When CaNi4AsP2 (P4/mmm) is calculated with r²SCAN, the C_abs/V of a small sphere in water (400–700 nm) is 20 μm²/μm³ and the C_abs/V of a small sphere in water (700–1350 nm) is 9.0 μm²/μm³. When Co1 Hf2 Mo1 (P4/mmm, #123) is calculated with r²SCAN, the ε″ (interband, 0.5 eV) is 108, the ε″ (interband, 0.75 eV) is 55, the ε″ (interband, 1 eV) is 30, the ε″ (interband, 1.25 eV) is 20, the ε″ (interband, 1.5 eV) is 21 and the ε″ (interband, 2 eV) is 17. When Co2 Fe1 N1 Rh1 (P4/mmm, #123) is calculated with r²SCAN, the electron occupation of the 3d subshell per iron atom is 6.5, the normalized first moment of the occupied Fe 3d projected density of states about EF is -3.45 eV, the electron occupation of the 3d subshell per cobalt atom is 7.6, the normalized first moment of the occupied Co 3d projected density of states about EF is -2.58 eV, the electron occupation of the 4d subshell per rhodium atom is 8.4 and the normalized first moment of the occupied Rh 4d projected density of states about EF is -2.47 eV. When Al3 Pd2 Pt1 Zr3 (P-62m, #189) is calculated with r²SCAN, the average Bader volume of Zr is 14.4 Å3, the average Bader volume of Pd is 26.9 Å3, the average Bader volume of Pt is 32.1 Å3 and the average Bader volume of Al is 10.2 Å3. When La1 N4 Zr3 (P63/mmc, #194) is calculated with r²SCAN, the C_abs/V of a small sphere in water (400–700 nm) is 44 μm²/μm³ and the C_abs/V of a small sphere in water (700–1350 nm) is 3.4 μm²/μm³. We ran r²SCAN on NaCl-type InSe (remark: metallic, and in good metals electrons carry most of the heat) and found that its B/G ratio is 4.85, its longitudinal elastic wave velocity (vl) is 3.39 km/s, its transverse wave speed cT is 1.36 km/s, its mean acoustic wave velocity is 1.55 km/s, its Debye temperature is 157 K and its minimum lattice thermal conductivity is 0.40 W/(m K). In the lab, InSe (hexagonal) shows a Debye temperature of 190 K. When Ta3NbS6 (P6322) is calculated with r²SCAN, the heat of formation is -1.28 eV per atom. We ran r²SCAN on SrMgAlSn2 (I-4m2) and found that its C_abs/V of a small sphere in water (400–700 nm) is 9.9 μm²/μm³ and its C_abs/V of a small sphere in water (700–1350 nm) is 4.6 μm²/μm³.